{"formula": "TiNbGeSi3", "sg": "C2, monoclinic", "case": "+0.5% uniaxial strain along [100]", "xc": "PBEsol", "mean atomic volume [Å^3/atom]": 14.5}
{"formula": "post-perovskite CaPtO3", "xc": "SevenNet-0 (machine-learned potential)", "enthalpy of formation [eV per atom]": -1.61}
{"formula": "Sn3S5Se", "sg": "P3m1, trigonal", "xc": "PBE+D3(BJ)", "mean atomic volume [Å^3/atom]": 23.0}
{"formula": "beta-LiAg", "sg": "Pm-3m, cubic", "xc": "PBEsol", "near-Fermi-level density of states (DOS, window half-width ≈ 0.2 eV) [states/eV per atom]": 0.298, "average vF [10⁵ m/s]": 10.11, "Hill shear modulus [GPa]": 14.06, "Young's modulus (Voigt–Reuss–Hill average) [GPa]": 38.63, "C11 [GPa]": 54.26, "C12 [GPa]": 49.34}